Computed values

According to HISS, Cs$_{2}$ZnGeCl$_{6}$ [Fm$\bar{3}$m] (remark: doubtful: the cell's symmetry or starting geometry may have kept it from a lower structure) has a computed E$_{gap}$ of 3.24 eV.